Within evGW0@r2SCAN, C8H10N2O6 [P1] is found to have a calculated minimum direct band gap of 6.617 eV.

Y₃Sc₃Al₂N₈ [R3m] (-0.75% uniaxial strain along [1-100]) was studied in PBEsol (remark: doubtful: the gap is so narrow that the bands may be crossed or inverted), where its calculated minimum direct band gap equals 0.725 eV.

Within HSE06, NaC₉H₇O₇ [P-1] is found to have a calculated minimum direct band gap of 4.473 eV.

Within LAK, CdPb₄S₅ [I4/mmm] (-2% uniaxial strain along [100]) is found to have a calculated minimum direct band gap of 1.415 eV.

Within r2SCAN, RbKZrCl6 [I-4] is found to have a calculated minimum direct band gap of 4.108 eV.

InGa₃Al₃As₇ [R3m] (-2.25% biaxial strain in the (0001) plane, other dimensions held) was studied in HSE06, where its calculated minimum direct band gap equals 1.382 eV, its hole effective mass (harmonic mean over directions) equals 0.269 m_0, its energy relative to the unstrained structure equals 13.92 meV/atom and its avg. in-plane stress (+ = tension) equals -4.395 GPa.

Within rev-vdW-DF2, HfZr2PtS8 [P2/m] is found to have a calculated minimum direct band gap of 1.070 eV.

Within DD-RSH-CAM, MgTiO₃ (magnesium titanium trioxide) [Cmcm] is found to have a calculated minimum direct band gap of 4.739 eV. Experiment gives MgTiO3 (R-3) a band gap of 3.7 eV (298 K).